Calculated properties

formula & space group & case & theory & remark & result \\
\hline
α-alumina & R-3c & H-Ge pair (H_i–Ge_Al), charge -1, spin 1/2, about C3 symmetry, nucleus: O with 4 Al at 1.84 to 1.99 Å, 5.09 Å from the atom with the most spin, mean of 3 alike & r2SCAN on HSE06 geometries & - & e²qQ/h for ¹⁷O 2.66 MHz; atomic spin population (Voronoi partitioning) 0.004 electrons \\
alpha-quartz silica & - & H-B pair (H_i–B_Si), charge -1, spin 1/2, about C1 symmetry, nucleus: O with 1 B at 1.47 Å and 1 Si at 1.58 Å, 2.21 Å from the atom with the most spin & r2SCAN on HSE06 geometries & this charge is never the stable one & e²qQ/h for ¹⁷O -5.92 MHz; atomic spin population (Voronoi partitioning) 0.042 electrons \\
m-hafnium oxide & - & As substituting for Hf, charge -2, spin 1/2, about C1 symmetry, nucleus: O with 3 Hf at 2.05 to 2.14 Å, 2.37 Å from the atom with the most spin & r2SCAN on HSE06 geometries & this charge is never the stable one & e²qQ/h for ¹⁷O 0.70 MHz; atomic spin population (Voronoi partitioning) 0.044 electrons \\
bixbyite In2O3 & Ia-3 & interstitial O next to interstitial O, charge +1, spin 1/2, about C1 symmetry, nucleus: O with 1 O at 1.33 Å and 2 In at 2.23 to 2.28 Å, 1.33 Å from the atom with the most spin & r2SCAN on HSE06 geometries & - & e²qQ/h for ¹⁷O -14.9 MHz; atomic spin population (Voronoi partitioning) 0.321 electrons \\
IGZO & P2/m & H-vacancy pair (H_i–V_Zn), Ga and Zn ordered in rows, charge 0, spin 1/2, about C1 symmetry, nucleus: O with 2 Ga at 1.86 to 2.11 Å and 2 Zn at 2.03 Å, 2.69 Å from the atom with the most spin & r2SCAN on HSE06 geometries & this charge is never the stable one & e²qQ/h for ¹⁷O -2.60 MHz; atomic spin population (Voronoi partitioning) 0.040 electrons \\
anatase titanium dioxide & I41/amd & Cu substituting for Ti, charge -2, spin 1/2, about C2v symmetry, nucleus: O with 2 Ti at 1.83 to 1.84 Å and 1 Cu at 2.24 Å, 2.24 Å from the atom with the most spin & r2SCAN on HSE06 geometries & - & e²qQ/h for ¹⁷O 0.92 MHz; atomic spin population (Voronoi partitioning) 0.016 electrons \\
sinoite (disilicon dinitride oxide) & - & vacancy on the Si sublattice, charge -3, spin 1/2, about C1 symmetry, nucleus: O with 2 Si at 1.61 to 1.67 Å, 2.73 Å from the atom with the most spin & r2SCAN on HSE06 geometries & - & e²qQ/h for ¹⁷O -4.33 MHz; atomic spin population (Voronoi partitioning) 0.009 electrons \\
monoclinic zirconia & P21/c & H-C pair (H_i–C_O), charge 0, spin 1/2, on the O site with 3 Zr at a mean 2.09 Å, about C1 symmetry, nucleus: O with 4 Zr at 2.17 to 2.31 Å, 2.91 Å from the atom with the most spin & PBEsol on HSE06 geometries & this charge is never the stable one; the sign means little, as η is near 1 & e²qQ/h for ¹⁷O -0.79 MHz \\
ordered Hf0.5Zr0.5O2 & Pc & H at an interstitial site, polar orthorhombic phase, Hf and Zr in alternate (001) planes, charge 0, spin 1/2, about C1 symmetry, nucleus: O with 2 Hf at 2.12 to 2.27 Å and 2 Zr at 2.14 to 2.22 Å, 2.22 Å from the atom with the most spin & PBEsol on HSE06 geometries & this charge is never the stable one; the sign means little, as η is near 1 & e²qQ/h for ¹⁷O -1.12 MHz \\